[ωB97X-D3(BJ)] activated complex in the gas-phase reaction between MoCl5 and SiH(NH2)3 yielding MoHCl4 and SiCl(NH2)3, doublet path; second reactant: a molecular model of a hydride on nitride; surface modeled: silicon nitride: magnitude of the imaginary vibrational frequency = 114 1/cm, length of the extra molybdenum-silicon bond connecting the two reaction partners = 3.22 Å, Mayer bond order of the extra molybdenum–silicon bond connecting the two reactant fragments = 0.21, q_Hirshfeld (first reactant fragment) = -0.17 e, net spin population on the first reactant fragment = 1.01
[ωB97X-D3(BJ)] transition state of the gas-phase reaction Hf(CH3O)(MeCp)2(CH3) + cyclo[NHSiH2NHSiH2] → Hf(NHSiH2NHSiH2OCH3)(MeCp)2(CH3), singlet path, step 1 of 2; second reactant: a molecular model of a silazane ring of two Si; surface modeled: silicon nitride: magnitude of the imaginary vibrational frequency = 54 1/cm, q_Hirshfeld (first reactant fragment) = 0.17 e
[ωB97X-D3(BJ)] transition structure for gas-phase silyl-group transfer between SnCl2 and SiH4 to form Sn(SiH3)Cl and HCl, singlet-state reaction: magnitude of the imaginary vibrational frequency = 886 1/cm, length of the extra tin-hydrogen bond connecting the two reaction partners = 2.16 Å, Mayer bond order of the extra tin–hydrogen bond connecting the two reactant fragments = 0.13, q_Hirshfeld (first reactant fragment) = -0.01 e
[ωB97X-D3(BJ)] transition state of the gas-phase abstraction Ir(EtCp)(chd) + H → Ir(cyclo[CH2CHCHCHCHCH])(EtCp) + H2, doublet path; chd: 1,3-cyclohexadiene: magnitude of the imaginary vibrational frequency = 1262 1/cm, q_Hirshfeld (first reactant fragment) = 0.04 e, net spin population on the first reactant fragment = 0.57
[ωB97X-D3(BJ)] transition state of the gas-phase abstraction Ru(cymene)(chd) + H → Ru(cyclo[C(CH(CH3)2)CHCHC(CH2)CHCH])(chd) + H2, doublet path; chd: 1,3-cyclohexadiene, cymene: p-cymene: magnitude of the imaginary vibrational frequency = 1512 1/cm, q_Hirshfeld (first reactant fragment) = 0.04 e, net spin population on the first reactant fragment = 0.54
[ωB97X-D3(BJ)] transition structure for gas-phase silyl-group transfer between SiHCl3 and SiH4 to form SiH3SiHCl2 and HCl, singlet-state reaction: magnitude of the imaginary vibrational frequency = 961 1/cm, length of the extra silicon-hydrogen bond connecting the two reaction partners = 1.68 Å, Mayer bond order of the extra silicon–hydrogen bond connecting the two reactant fragments = 0.30, q_Hirshfeld (first reactant fragment) = -0.18 e
[ωB97X-D3(BJ)] SiH(CH3)3 + Al(CH3)3 → Si(CH3)4 + AlH(CH3)2 ligand-exchange transition state in the gas phase, singlet-state reaction: magnitude of the imaginary vibrational frequency = 248 1/cm, length of the extra silicon-aluminum bond connecting the two reaction partners = 2.68 Å, Mayer bond order of the extra silicon–aluminum bond connecting the two reactant fragments = 0.27, q_Hirshfeld (first reactant fragment) = 0.05 e
[ωB97X-D3(BJ)] transition state of the gas-phase reaction HfCp2Cl2 + Si(OH)2(OSiH3)2 → Hf(OSi(OH)(OSiH3)2)Cp2Cl + HCl, singlet path; second reactant: a molecular model of a geminal silanol; surface modeled: silica: magnitude of the imaginary vibrational frequency = 107 1/cm, q_Hirshfeld (first reactant fragment) = 0.06 e
[ωB97X-D3(BJ)] activated complex in the gas-phase reaction between Si(OCH3)3(CH2CH2CH3) and HOSiH2OSiH2OH yielding Si(OCH3)2(CH2CH2CH3)(OSiH2OSiH2OH) and CH3OH, singlet path; second reactant: a molecular model of a pair of neighbouring silanols; surface modeled: silica: magnitude of the imaginary vibrational frequency = 724 1/cm, q_Hirshfeld (first reactant fragment) = 0.17 e
[ωB97X-D3(BJ)] NbCl5 + AlH3 → NbHCl4 + AlH2Cl ligand-exchange transition state in the gas phase, spin multiplicity 1, reaction step 2/2: magnitude of the imaginary vibrational frequency = 172 1/cm, length of the extra niobium-aluminum bond connecting the two reaction partners = 3.11 Å, Mayer bond order of the extra niobium–aluminum bond connecting the two reactant fragments = 0.21, length of the extra chlorine-aluminum bond connecting the two reaction partners = 2.73 Å, Mayer bond order of the extra chlorine–aluminum bond connecting the two reactant fragments = 0.23, q_Hirshfeld (first reactant fragment) = 0.06 e
[ωB97X-D3(BJ)] the transition state of the gas-phase reaction SiCl3(CH2CH2CH3) + SiH(OSiH3)3 → SiHCl2(CH2CH2CH3) + SiCl(OSiH3)3, singlet path; second reactant: a molecular model of a hydride; surface modeled: silica: magnitude of the imaginary vibrational frequency = 160 1/cm, Si-Si bond length, additional bond between the reaction partners = 2.95 Å, Mayer bond order of the additional Si–Si bond between the two reactants = 0.20, q_Hirshfeld (first reactant fragment) = 0.00 e
[ωB97X-D3(BJ)] activated complex in the gas-phase reaction between HCl and cyclic OSiH2OSiH2 yielding HOSiH2OSiH2Cl, singlet path; second reactant: a molecular model of a siloxane ring of two Si; surface modeled: silica: magnitude of the imaginary vibrational frequency = 672 1/cm, q_Hirshfeld (first reactant fragment) = -0.13 e
[ωB97X-D3(BJ)] SiCl4 + AlH(CH3)2 → SiHCl3 + Al(CH3)2Cl ligand-exchange transition state in the gas phase, spin multiplicity 1, reaction step 2/2: magnitude of the imaginary vibrational frequency = 79 1/cm, length of the extra silicon-aluminum bond connecting the two reaction partners = 2.90 Å, Mayer bond order of the extra silicon–aluminum bond connecting the two reactant fragments = 0.16, q_Hirshfeld (first reactant fragment) = -0.08 e
[ωB97X-D3(BJ)] MoF6 + SiH(CH3)3 → MoHF5 + SiF(CH3)3 ligand-exchange transition state in the gas phase, singlet-state reaction: magnitude of the imaginary vibrational frequency = 208 1/cm, length of the extra molybdenum-silicon bond connecting the two reaction partners = 3.07 Å, Mayer bond order of the extra molybdenum–silicon bond connecting the two reactant fragments = 0.22, q_Hirshfeld (first reactant fragment) = -0.20 e
[ωB97X-D3(BJ)] transition state of the gas-phase protolysis CoCp(CO)2 + HCOOH → Co(HCOO)(CO)2 + CpH, on the triplet potential energy surface: magnitude of the imaginary vibrational frequency = 1344 1/cm, q_Hirshfeld (first reactant fragment) = 0.17 e, net spin population on the first reactant fragment = 1.95
[ωB97X-D3(BJ)] transition state of the gas-phase abstraction Ir(acac)(CO)2 + Cl → Ir(CH3C(O)CHC(CH2)O)(CO)2 + HCl, doublet path; acac: acetylacetonate: magnitude of the imaginary vibrational frequency = 1136 1/cm, length of the extra carbon-chlorine bond connecting the two reaction partners = 2.83 Å, Mayer bond order of the extra carbon–chlorine bond connecting the two reactant fragments = 0.13, q_Hirshfeld (first reactant fragment) = 0.18 e, net spin population on the first reactant fragment = 0.57
[ωB97X-D3(BJ)] transition state of the gas-phase reaction Ru(dmbd)(CO)2 + C6H5OH → RuH(OC6H5)(dmbd)(CO)2, singlet path; second reactant: a molecular model of a phenolic hydroxyl; surface modeled: an oxidised carbon mask, or a resist; dmbd: 2,3-dimethylbutadiene: magnitude of the imaginary vibrational frequency = 1118 1/cm, q_Hirshfeld (first reactant fragment) = 0.27 e
[ωB97X-D3(BJ)] activated complex in the gas-phase reaction between Al(CH3)3 and SiF(OSiH3)3 yielding Al(CH3)2F and Si(CH3)(OSiH3)3, singlet path; second reactant: a molecular model of a fluoride; surface modeled: silica: magnitude of the imaginary vibrational frequency = 89 1/cm, length of the extra aluminum-silicon bond connecting the two reaction partners = 2.78 Å, Mayer bond order of the extra aluminum–silicon bond connecting the two reactant fragments = 0.13, q_Hirshfeld (first reactant fragment) = 0.08 e
[ωB97X-D3(BJ)] activated complex in the gas-phase reaction between CH3CH2OH and cyclic CH2SiH2CH2SiH2 yielding CH3CH2OSiH2CH2SiH2CH3, singlet path; second reactant: a molecular model of a carbosilane ring of two Si; surface modeled: a low-k organosilicate: magnitude of the imaginary vibrational frequency = 646 1/cm, q_Hirshfeld (first reactant fragment) = 0.20 e
[ωB97X-D3(BJ)] transition state of the gas-phase reaction CoCp(CO) + B(OH)(OSiH3)2 → CoH(OB(OSiH3)2)Cp(CO), triplet path; second reactant: a molecular model of boron's hydroxyl; surface modeled: silica: magnitude of the imaginary vibrational frequency = 817 1/cm, length of the extra cobalt-oxygen bond connecting the two reaction partners = 2.33 Å, Mayer bond order of the extra cobalt–oxygen bond connecting the two reactant fragments = 0.16, q_Hirshfeld (first reactant fragment) = 0.27 e, net spin population on the first reactant fragment = 1.99
[ωB97X-D3(BJ)] transition state of the gas-phase ligand exchange Pt(MeCp)(CH3)3 + BH3 → PtH(MeCp)(CH3)2 + BH2CH3, singlet-state reaction: magnitude of the imaginary vibrational frequency = 203 1/cm, length of the extra hydrogen-boron bond connecting the two reaction partners = 1.59 Å, Mayer bond order of the extra hydrogen–boron bond connecting the two reactant fragments = 0.21, q_Hirshfeld (first reactant fragment) = 0.18 e
[ωB97X-D3(BJ)] transition state for the gas-phase protolysis reaction NbF5 + HCOOH → Nb(HCOO)F4 + HF, singlet-state reaction: magnitude of the imaginary vibrational frequency = 175 1/cm, q_Hirshfeld (first reactant fragment) = 0.05 e
[ωB97X-D3(BJ)] transition state of the gas-phase oxidative addition Rh(C2H4)(acac) + H2O → RhH(C2H4)(acac)(OH), singlet path; acac: acetylacetonate: magnitude of the imaginary vibrational frequency = 978 1/cm, q_Hirshfeld (first reactant fragment) = 0.18 e
[ωB97X-D3(BJ)] transition state for the gas-phase protolysis reaction SiH(CH3)3 + HI → SiI(CH3)3 + H2, singlet-state reaction: magnitude of the imaginary vibrational frequency = 474 1/cm, length of the extra silicon-hydrogen bond connecting the two reaction partners = 1.87 Å, Mayer bond order of the extra silicon–hydrogen bond connecting the two reactant fragments = 0.22, q_Hirshfeld (first reactant fragment) = 0.34 e